compound  space group  case  method  remark  result
Zn<sub>2</sub>CdS<sub>3</sub>  No. 44  -  HSE06  -  theoretical energy gap 2.77 eV
Sr<sub>2</sub>KO<sub>6</sub>I  No. 148  biaxial ε<sub>∥</sub> = -0.75%, (11-20) plane  LDA  doubtful: the cells may differ in a second way, such as a distortion that only some of them made, so their differences needn't come from the stated change  theoretical E<sub>g</sub> (direct) 2.526 eV
Au<sub>2</sub>SrBaSi<sub>4</sub>P<sub>6</sub>  No. 6  -  HISS  -  average electron effective mass 0.59 m0
Ga<sub>2</sub>SrSi<sub>2</sub>  No. 164  -  HSE06  -  theoretical energy gap 0.00 eV
MoNb  No. 227  -  HSE03  -  theoretical energy gap 0.00 eV
TiZr<sub>2</sub>MoN<sub>4</sub>  No. 25  -  PBEsol  -  density of electronic states g(E) within roughly 0.2 eV on either side of the Fermi level 0.437 states/eV per atom
Sr2SbBr  I41/amd  -  MS-B86bl  -  m<sub>h</sub>* (harmonic average over directions) 0.564 m0
PdRuLa<sub>2</sub>  No. 123  -  r²SCAN  -  out-of-plane (c-axis) ρλ product 27.27 10⁻¹⁶ Ω m²
Zn<sub>3</sub>CdMgO<sub>5</sub>  No. 44  -  PET-MAD-S 1.6 (machine-learned potential)  -  B<sub>0</sub> 133 GPa
SrBaRbO<sub>6</sub>Br  No. 160  -  r²SCAN  -  low-frequency dielectric constant 9.8
Zn<sub>2</sub>HgCdS<sub>4</sub>  No. 160  -  r²SCAN  without LO-TO splitting  ω<sub>max</sub>(Γ) 334 cm⁻¹
TiAl2Si  I-4m2  -  PBEsol+SOC  -  volume per atom 14.5 Å³ per atom
AlTiSc<sub>2</sub>O  No. 123  -  r²SCAN  -  length of lattice vector a 4.395 angstrom; lattice parameter c 4.072 angstrom; ρ 3.817 g/cm³; mean nearest-neighbor separation 2.292 angstrom
In<sub>3</sub>Au<sub>2</sub>Sb  No. 115  -  r²SCAN  -  density of electronic states g(E) within roughly 0.2 eV on either side of the Fermi level 0.378 states/eV per atom; orientationally averaged unscreened plasma frequency 5.682 eV; free-carrier plasma energy in the ab plane 5.905 eV; Drude ħω_p (c-axis component) 5.207 eV; orientation-averaged ρλ product 14.59 10⁻¹⁶ Ω m²; product of resistivity and electron mean free path in the ab plane 13.44 10⁻¹⁶ Ω m²
In<sub>6</sub>P<sub>5</sub>As  No. 25  -  r²SCAN  -  average electron effective mass 0.06 m0
LaNaO<sub>2</sub>  No. 160  -  r²SCAN  -  ρ 4.757 g/cm³; mean nearest-neighbor separation 2.465 angstrom; length of lattice vector a 3.625 angstrom; lattice parameter c 17.84 angstrom; mean Na-site bond distance (CN = 6) 2.719 angstrom